DFT results

Crystal; Space group; Method; Frequency of the lowest Γ-point optical mode (negative values denote imaginary frequencies) [1/cm]
SrBiF5; #15; DFT (PBEsol); -35.82
AuAg6Zn2; #12; DFT (PBEsol); 47.80
BaYIn2; #123; PET-OMat-S (machine-learned potential); 62.79
WMo2AlN4; P3m1; MACE-MPA-0 (machine-learned potential); 48.83
MgOsO4; #65; DFT (PBEsol); -178.9
Hf4IrAs; #124; PET-OMat-S (machine-learned potential); 71.59
Ni8Sn2Sb; #71; DFT (PBEsol); 103.4
ZnNbF6; #148; PET-MAD-S 1.6 (machine-learned potential); 118.7
SrCuBiS3; #11; MACE-MPA-0+D3(BJ) (machine-learned potential); 43.06
Ag3Cu7; #99; MACE-MPA-0 (machine-learned potential); 45.68
CoAl3; #164; EAM (force field); 145.2
CoSb2F12; P-1; rVV10; 72.03
Pt7Ag5; P2/m; PET-OMAD-S (machine-learned potential); 75.62
Ti4SiBi2; #140; MACE-MPA-0 (machine-learned potential); 69.63
Sc2ZrIn; #139; MACE-MPA-0 (machine-learned potential); 102.8
GdBiO4; P21/c; SevenNet-l3i5 (machine-learned potential); 57.79